Computed values

r²SCAN predicts that Cu_Ni (site 2 of 3) in Sr2Ni4Ga3Sn (C222) (1 out of 12) has a substitutional energy of 0.19 eV.
HSEsol predicts that Ru4FeGa5 (110) (P4/mmm) (4.2 Å thick film) (remark: doubtful: it includes the strain energy of another functional's geometry) has a surface energy σ of 1.94 J/m².
r²SCAN gives La3Al2Sn2 (010) (Immm) (6.8 Å thick film) a vacuum work function of 3.51 eV.
PET-MAD-S 1.6 (machine-learned potential) gives V_P[0] (site 3 of 3) in La6P5S (C2/m) (36-atom host supercell, chemical potentials taken from the elemental phases) a defect formation energy of 3.92 eV.